DFT results

At the ωB97X-D3(BJ) level, the transition state of the gas-phase abstraction Rh(EtCp)(chd) + Br → Rh(cyclo[CH2CHCHCHCHCH])(EtCp) + HBr (doublet path; chd: 1,3-cyclohexadiene) shows a length of the C-H bond being cleaved of 1.44 Å, a Mayer bond order (MBO) of the C–H bond being broken of 0.39, a length of the forming Br–H bond of 1.62 Å and a Mayer's bond order for the nascent bromine-hydrogen bond of 0.60.
According to ωB97M-V//r2SCAN+rVV10, aniline adsorbed on GaN(10-10), with one NH2 on each top Ga and one H on each top N (molecular adsorption, coverage 1.01 nm⁻²) (remark: not checked against measurements) has a binding energy to the surface (negative if bound) of -0.72 eV.
According to HSE06, Al on Hf's site next to Ti on Hf's site in HfO2 in Pca21 (in its lowest form at each charge) (remark: the pair may not be bound; not checked against measurements) has a ΔV$_{rel}$ (q = -2, E$_F$ = E$_V$) of -0.1 Å³ and a V$_{rel}$ (q = -2, E$_F$ = CBM) of -2.9 Å³.
At the DD-PBE0 on HSE06 geometries level, a P–Si defect pair ($\mathrm{P_{In}}$–$\mathrm{Si_{In}}$) in InP (charge +2, spin 1/2, about Cs symmetry, nucleus: P with 3 P at 2.24 to 2.25 Å, part of the defect, 2.8 Å from the atom with the most spin) (remark: the isotropic part lacks core polarization) shows an isotropic component of the phosphorus-31 hyperfine tensor of 1511 MHz and a ³¹P anisotropic hyperfine coupling constant b (A∥ = a + 2b) of 61.6 MHz.
At the ωB97X-D3(BJ) level, the reactant complex of the gas-phase protolysis Ir(MeCp)(chd) + HBr → Ir(chd)Br + MeCpH (singlet; MeCpH: 1-methylcyclopentadiene, chd: 1,3-cyclohexadiene) shows a ΔS(298 K, 1 bar) relative to separated reactants of -136.1 J/(mol K) and a Σq_Hirshfeld (atoms of reactant 1) of 0.06 e.
At the r²SCAN level, a Ca–vacancy defect pair ($\mathrm{Ca_{Ga}}$–$\mathrm{V_{Ga}}$) in β-Ga$_2$O$_3$ (4-fold O-coordinated Ga site (mean distance 1.84 Å) and 6-fold O-coordinated Ga site (mean distance 2.00 Å), total magnetic moment 0 μB for q = -2 and 1 μB for q = -3, metastable configuration for q = -2) (remark: one charge is never the lowest (negative U); may be a broken-symmetry spin state; the pair isn't bound at some charges; an unsure charge correction; the host also self-traps holes; from an extrapolated curve; such barriers missed their lab check, and real ones can be far lower) shows a hole capture barrier E$_b$ (classical, CCD, initial charge state q = -3) of 0.07 eV and a Marcus barrier height for hole trapping at the defect with charge -3 of 0.01 eV.
According to PBEsol, defective BaZrO$_3$ in the perovskite structure with 1 O vacancy and 1 Zr-site Ca per 8 f.u. (lowest-energy ordering sampled, stress-free Pm structure, pseudocubic axes labeled so that a ≤ b ≤ c) (remark: not checked against measurements; includes local shifts around the defects) has a mean Zr polar displacement along the a axis of 0.015 Å, a polar displacement parallel to b averaged over zirconium sites of 0.010 Å and a mean Zr polar displacement ⟨u$_c$⟩ of 0.000 Å.
According to RPBE//rev-vdW-DF2, O$_3$(ads) on Ru(0001) at a preadsorbed dmpd coverage of 1.3 nm⁻² (1.59 nm² cell, dmpd: 2,4-dimethylpentadienyl) (remark: the same calculation in rev-vdW-DF2 missed its lab check on clean surfaces; includes a transfer of charge that depends on the cell, and is probably overstated; an adsorbed state may be short-lived; only a state on top of the layer, and a chemisorbed one may have been missed; it may split as it lands) has a ΔE$_{ads}$ (negative for stable adsorption) of -0.50 eV.
At the LAK with a full core hole on r2SCAN geometries level, a random O atom in amorphous 1:4:1 indium-gallium-zinc oxide (non-defective) (remark: such values missed their lab check; a learned potential made the glass) shows an average O K-edge NEXAFS onset energy (3 sites each bonded to 3 Ga and 1 Zn, 0.25 Mb cross-section criterion, 1 eV broadening, aligned using the experimental ZnO peak) of 532.73 eV, an average O K-edge NEXAFS onset energy (15 sites each bonded to 1 In and 2 Ga, 0.25 Mb cross-section criterion, 1 eV broadening, aligned using the experimental ZnO peak) of 532.29 eV, an onset energy E$_{onset}$ of the O K absorption edge at 0.25 Mb (average of the 3 sites with a first coordination shell of 1 In, 2 Ga and 1 Zn, 1 eV broadening, calibrated against the measured ZnO peak) of 532.72 eV, an onset energy E$_{onset}$ of the O K absorption edge at 0.25 Mb (average of the 4 sites with a first coordination shell of 1 In, 1 Ga and 1 Zn, 1 eV broadening, calibrated against the measured ZnO peak) of 531.89 eV, an E$_{centroid}$ (O K-edge XAS, 528–548 eV, 1 eV broadening, calibrated to expt. ZnO peak, avg. of 64 sites) of 538.69 eV and an O K-edge absorption centroid (528–548 eV, 1 eV broadening, calibrated to the measured ZnO peak, minimum over 64 sites) of 538.10 eV.
According to ωB97X-D3(BJ), the reaction of Ta(CH$_3$)$_2$(NH$_2$)Cl$_2$ with NH$_3$ to form Ta(CH$_3$)(NH$_2$)$_2$Cl$_2$ and CH$_4$ in the gas phase has a ΔS of reaction at 1 bar and 298 K of -13.7 J/(mol K) and a reaction zero-point energy change ΔE$_{ZPE}$ of 3.0 kJ mol⁻¹.
At the harmonic transition-state theory on r2SCAN+rVV10//rev-vdW-DF2 level, the reaction AlH3Cl* + Cu* → AlH2Cl* + CuH* on Al/Cu-terminated η2-CuAl(001) (axes b < c < a) (remark: the same calculation in rev-vdW-DF2 missed its lab check on barriers; no saddle was found on the path) shows a log10(k$_f$/s⁻¹) at 200 °C, per site at unit coverages of 9.8, a log10(k$_f$/s⁻¹) at 300 °C, per site at unit coverages of 10.4, a log10(k$_f$/s⁻¹) at 400 °C, per site at unit coverages of 10.8 and a log10 of the site-normalized backward rate constant in s⁻¹ at unit coverages, 300 °C of 6.6.
According to rev-vdW-DF2, an ordered monolayer of the thiol C6HF5S (R-SH → RS* + ½ H2, R = pentafluorophenyl) on bare Mo(110) substrate (4.09 molecules/nm², 2 per cell) has a mean number of surface anchoring bonds of 3 per molecule and an average adsorbate–substrate bond length d(S–Mo) of 2.46 Å.
According to harmonic transition-state theory on optB88-vdW//rev-vdW-DF2, Rh(CH$_2$CHCH$_2$)$_3$* → Rh(CH$_2$CHCH$_2$)$_2$* + CH$_2$CHCH$_2$* on CO/Rh(111) (CO precoverage = 7.6 nm⁻²) (simulation cell of 1.57 nm² in the surface plane) (remark: the same calculation in rev-vdW-DF2 missed its lab check on clean surfaces' barriers; the path may rise further; any barrier to entering the layer is left out; only an estimate, as no saddle converged; may be too fast, as any rise to the separated fragments isn't counted) has a base-10 logarithm of the reaction probability per incident gas molecule at 300 °C, if not blocked by the layer of 0.0.
At the HSE06 level, wurtzite Zn0.67Mg0.33O with Ga on 4.17% of the cation sites and compensating vacancies on 2.08% of the cation sites (stress-free, one quasi-random Zn29Mg16Ga2O48 cell) (remark: not checked against measurements) shows a cell length a of 3.257 Å and a unit-cell edge c of 5.176 Å.
At the rev-vdW-DF2 level, solid Mo(C9H14N2)(CO)5 (C9H14N2 has SMILES C=CCN1[C-]=[N+](CC=C)CC1) (molecular crystal, space group P21/c, 4 formula units per primitive cell, hypothetical packing copied from the W analogue) (remark: this method missed its lab check on differences between like compounds) shows a change in zero-point vibrational energy (ZPVE) upon sublimation of -5.1 kJ mol⁻¹.
At the PBEsol level, the band of the N-C stretch of CH3 bonded to N (mixed with the N-C stretch of CH2 bonded to C and N; the higher in wavenumber of 2 such; one mode per cell) at the reacting site after the step Hf(NEtMe)4 → Hf(NEtMe)3* + NEtMe* on Si$_3$N$_4$(0001) (β phase, clean surface) (lateral cell size 1.5 nm²) (remark: not checked against measurements; the product may have lower forms; rough, from few k-points) shows a total in-plane IR intensity per cell (both components added) of 100 km/mol.
At the r²SCAN level, a Ga atom (with a share of the trapped electrons; neighbours O at 1.84, 1.87 and 1.88 Å; nearest metal In at 2.60 Å; 2.95 Å from the defect) at an O vacancy holding one H (charge -1; as H on metal; the missing O was bonded to 3 In and 1 Zn; nearest metals In at 2.0 Å, Zn at 2.2 Å, In at 2.3 Å, In at 2.3 Å and Ga at 3.0 Å) in amorphous 3:1:1 indium-gallium-zinc oxide (remark: a learned potential made the glass; it may ionize in a larger cell; metals trap two of the electrons, and in HSE06 such forms are almost never as stable as charge +1; includes a lasting rearrangement of the glass) shows an increase in s-electron count within the atomic sphere relative to the same atom without the defect of 0.14.
According to HSE06, W replacing Al ($\mathrm{W_{Al}}$) in corundum (Al$_2$O$_3$) (total magnetization (μB): 1 for q = +2, 2 for q = +1) (remark: a lower state was found) has a (+2/+1) double donor level above the valence band of 3.16 eV and a (+2/+1) double donor level below the conduction band of 4.95 eV.
At the rev-vdW-DF2 level, SiH4 adsorbed on Si-terminated TaSi2(10-12) precovered with 11.8 Si per nm² (1.53 nm² cell) (remark: this method missed its lab check on clean surfaces) shows a ΔE$_{ads}$ (negative for stable adsorption) of -0.32 eV.
According to PBEsol, AlN, layered hexagonal, buckling suppressed by constraint, Y dopant on 8.33% of cation sites (lattice-matched in plane to wurtzite (0001), biaxially strained by -2%, one SQS supercell (Al$_{44}$Y$_4$N$_{48}$)) (remark: not checked against measurements) has an energy relative to the wz film of 524.8 meV per formula unit.
At the HSE06 on r2SCAN geometries level, SiC in F$\bar{4}$3m, cubic (under (110)[001] shear, all other stress components relaxed) (remark: the same calculation in r2SCAN missed its lab check) shows a theoretical strength in shear τ$_{th}$ (estimated at the strain of the r²SCAN stress peak) of 58.3 GPa.
At the r2SCAN+rVV10 level, Sn replacing Sb ($\mathrm{Sn_{Sb}}$) in ordered Ga$_{0.5}$Al$_{0.5}$Sb in P$\bar{4}$m2, tetragonal (ordered phase of the alloy) shows a tin Bader net charge at a total defect charge of 0 of -0.94 e and a tin Bader net charge at a total defect charge of -1 of -0.97 e.
At the HSE06 on r2SCAN geometries level, InAlP$_2$ (P-4m2) with a substitutional Cd concentration of 6.8×10²⁰/cm³ (6.25% of In lattice sites) (atomically ordered alloy, neutral dopants on a regular lattice, r2SCAN cell of the dopant-free crystal, SOC off) (remark: this method missed its lab check) shows an optical effective mass of the undoped host at the same hole concentration in the rigid-band approximation of 0.637 m0 and a ħω_p (unscreened, undoped host in the RBA, equal hole density) of 1.21 eV.
According to PBEsol on HSE06 geometries, Zn on Si's site next to interstitial Cr in diamond cubic Si in Fd-3m (charge +1, spin 3/2, about C3v symmetry, nucleus: Zn with 4 Si at 2.28 to 2.55 Å and 1 Cr at 2.45 Å, part of the defect, 2.45 Å from the atom with the most spin) (remark: may be spin-contaminated; rough, as it's sensitive to the k-mesh; the isotropic part lacks core polarization) has an a$_{iso}$(⁶⁷Zn) of 5.21 MHz and an axial component (A∥ − A$_{iso}$)/2 of the ⁶⁷Zn hyperfine tensor of 1.17 MHz.